Calculated properties

r2SCAN+rVV10 gives rhombohedral Bi₂AsS (space group R3̄m, No. 166) a density of states at the Fermi level with spin-orbit coupling of 0.42 per eV per atom. r2SCAN+rVV10 predicts that LaMgBi2 (space group P4/nmm) has a net magnetization of 0.1 μB per atom. r²SCAN predicts that rhombohedral BaCuF₆ (space group R3̄m, No. 166) has a volumetric mass density of 4.73 g/cc. r2SCAN shifted to the HSE06 gap with spin–orbit coupling gives rhombohedral PbGeF₆ (space group R3̄, No. 148) a static index of refraction (electronic only) of 1.58, an electronic contribution to the dielectric constant of 2.50, a n(589 nm) of 1.60, a Δn (long-wavelength limit) of 0.000, a Δn at 589 nm of 0.001 and a constringence of 46. r2SCAN+rVV10 gives triclinic C₂₈H₂₈CuN₁₄ (space group P1̄, No. 2) a stiffness matrix element C45 of -3.3 GPa, a stiffness matrix element C46 of -0.1 GPa and a stiffness matrix element C56 of -3.2 GPa. r2SCAN+rVV10 gives monoclinic Cu₃Ga₃Te₄Se₂ (space group C2, No. 5) an electron band mass of 0.09 m0. r²SCAN gives cubic NaAu₃Ge (space group Pa3̄, No. 205) a spectral reflectance R(λ) at 450 nm of 61 %, a spectral reflectance R(λ) at 550 nm of 60 %, a spectral reflectance R(λ) at 633 nm of 60 % and a spectral reflectance R(λ) at 650 nm of 60 %. r²SCAN predicts that Ba4Ta2O9 (space group C2/c) has an electron occupation of the 5p subshell per barium atom of 5.9, a normalized first moment of the occupied Ba 5p projected density of states about the VBM of -10.58 eV, an electron occupation of the 5d subshell per tantalum atom of 2.5, a normalized first moment of the occupied Ta 5d projected density of states about the VBM of -3.04 eV, an electron occupation of the 2p subshell per oxygen atom of 5.1 and a normalized first moment of the occupied O 2p projected density of states about the VBM of -1.70 eV. HSE06 gives tetragonal K₂CaH₄ (space group I4/mmm, No. 139) a calculated bandgap energy of 4.6 eV. r2SCAN+U shifted to the HSE06 gap predicts that trigonal Sr₃Mn₂HfO₉ (space group P3̄m1, No. 164) has a lowest photon energy with direct absorption coefficient α_dir ≥ 1 μm⁻¹ of 3.52 eV, a calculated blueshift of the absorption onset from the bandgap of 0.35 eV, a lowest photon energy with direct absorption coefficient α_dir ≥ 10 μm⁻¹ of 3.73 eV, an α_dir(589 nm) of 0.00 per μm and a maximum theoretical PV efficiency for a 0.5-micrometer-thick absorber (direct absorption only) of 1.2 %. r²SCAN predicts that CaZn2P2 (space group P-3m1) has a Pugh ratio (K/G) of 1.48, a longitudinal elastic wave velocity (v_l) of 5.90 km/s, a shear sound velocity of 3.52 km/s, a mean sound velocity v_m of 3.90 km/s, a Debye temperature T_D of 435 K and a minimum lattice contribution to the thermal conductivity of 1.0 W/(m K). r2SCAN+rVV10 gives monoclinic La₆Ge₃TeS₂ (space group C2/m, No. 12) an average partial charge on lanthanum by Bader partitioning of 1.60 e, an average partial charge on germanium by Bader partitioning of -1.81 e, an average partial charge on tellurium by Bader partitioning of -1.28 e and an average partial charge on sulfur by Bader partitioning of -1.43 e. r²SCAN gives tetragonal CaMg₁₅In₄ (space group P4/mmm, No. 123) a C_abs/V of a small sphere in water (400–700 nm) of 7.4 μm²/μm³ and a C_abs/V of a small sphere in water (700–1350 nm) of 1.9 μm²/μm³. r²SCAN predicts that hexagonal ScPtSn (space group P6̄2m, No. 189) has a bulk resistivity times mean free path along the axis where the product is largest of 198 ×10⁻¹⁶ Ω m². r²SCAN gives tetragonal Sr₂PtO₄ (space group I4₁/acd, No. 142) an electron band mass of 2.30 m0. r²SCAN predicts that Ti2MoGa3 (space group Cmmm) has a mean atomic volume of 15 A^3/atom. r2SCAN+U gives orthorhombic CeB₂O₄F (space group Pbca, No. 61) a rigidity modulus of 35.3 GPa, a Young modulus of 93.4 GPa, a Poisson ratio of 0.32, a volumetric mass density of 4.32 g/cc, a bulk modulus of 85.3 GPa and a universal anisotropy index A^U of 2.0. r²SCAN gives Ca2PdPt3Ga4 (space group P-4m2) an average partial charge on calcium by Bader partitioning of 1.46 e, an average partial charge on palladium by Bader partitioning of -0.56 e, an average partial charge on platinum by Bader partitioning of -1.39 e and an average partial charge on gallium by Bader partitioning of 0.45 e. r²SCAN gives tetragonal NaSc₄F₁₂ (space group I4/mmm, No. 139) a closest Sc–F contact distance of 2.03 Å and a closest Na–F contact distance of 2.48 Å. GW (G0W0@HSE06) predicts that rhombohedral CuGeAsS (space group R3m, No. 160) has a Z_VBM of 0.73 and a Z_CBM of 0.77. r²SCAN predicts that monoclinic Ra₂NbF₈ (space group Cm, No. 8) has an electron effective mass m_n* (density of states) of 17 m0, an effective conduction band density of states (300 K) of 1.7e+21 per cm³, a CB1–CB2 separation within the CBM spin channel of 0.44 eV, a hole density-of-states effective mass of 24 m0 and a VB effective density of states at room temperature of 2.9e+21 per cm³. r2SCAN+rVV10 predicts that orthorhombic Ca₈SnN₂ (space group Immm, No. 71) has a bulk modulus K of 34 GPa. r2SCAN+rVV10 shifted to the HSE06 gap predicts that trigonal SmYGeBr₂ (space group P3m1, No. 156) has a static index of refraction (electronic only) of 3.40, an electronic contribution to the dielectric constant of 11.6, a n(589 nm) of 2.27, a Δn (long-wavelength limit) of 0.999, a Δn at 589 nm of 1.209 and a lowest photon energy with direct absorption coefficient α_dir ≥ 1 μm⁻¹ of 0.87 eV. GW (G0W0@HSE06) predicts that HgZn3O4 (space group Pmn21) has a Z_VBM of 0.76 and a Z_CBM of 0.82. r²SCAN gives monoclinic TaVWMo₃ (space group P2₁/m, No. 11) a ΔH_f of -0.1 eV atom⁻¹. r²SCAN gives tetragonal Rh₂CoSn (space group I4/mmm, No. 139) a wavelength at the reflectance minimum of 520 nm and a dip reflectivity R_dip of 46 %. r2SCAN+rVV10 predicts that GeAsP (space group P1) has a mean atomic volume of 24 A^3/atom. r2SCAN with spin–orbit coupling predicts that orthorhombic PbZrO₃ (space group Amm2, No. 38) has a magnitude of the valence-band spin splitting of 16 meV, a linear spin-splitting coefficient for holes of 0.39 eV Å, a magnitude of the conduction-band spin splitting of 14 meV and a SOC-induced spin-splitting parameter α (conduction band) of 0.37 eV Å. r²SCAN gives monoclinic Hf₂MnSi₂ (space group C2/m, No. 12) a rigidity modulus of 95.8 GPa, a Young modulus of 234 GPa, a Poisson ratio of 0.22, a volumetric mass density of 9.64 g/cc, a bulk modulus of 139 GPa and a universal anisotropy index A^U of 0.38. r2SCAN+rVV10 predicts that trigonal CuTaNbS₄ (space group P3m1, No. 156) has a bulk resistivity times mean free path along the axis where the product is largest of 938 ×10⁻¹⁶ Ω m². r²SCAN gives monoclinic SrCa₂F₇ (space group C2/m, No. 12) a bulk modulus K of 71 GPa. r2SCAN+rVV10 predicts that monoclinic Tl₃Np₂PuSe₆ (space group C2/m, No. 12) has a net magnetization of 0.0 μB per atom.